Simulation summary

* MnAl2 (Immm): the learned potential PET-OMATPES, at its own relaxed structure and not DFT's volume after relaxation with a machine learning potential 13.63 Å3/atom, formation energy from a machine learning potential at its own optimized geometries -0.238 eV per atom, energy relative to competing phases from a machine-learning potential at its own optimized geometries 54 meV per atom
* BeBa2O3 (No. 12): the learned potential PET-MAD, at its own relaxed structure and not DFT's volume after relaxation with a machine learning potential 15.52 Å3/atom, formation energy from a machine learning potential at its own optimized geometries -2.862 eV per atom, energy relative to competing phases from a machine-learning potential at its own optimized geometries 46 meV per atom
* BeLaBCO6 (No. 4): the learned potential PET-MAD, at its own relaxed structure and not DFT's volume after relaxation with a machine learning potential 10.42 Å3/atom, formation energy from a machine learning potential at its own optimized geometries -2.654 eV per atom, energy relative to competing phases from a machine-learning potential at its own optimized geometries 86 meV per atom
* CaC (calcium monocarbide) (No. 63): the learned potential PET-MAD, at its own relaxed structure and not DFT's volume after relaxation with a machine learning potential 22.04 Å3/atom, formation energy from a machine learning potential at its own optimized geometries -0.178 eV per atom, energy relative to competing phases from a machine-learning potential at its own optimized geometries 54 meV per atom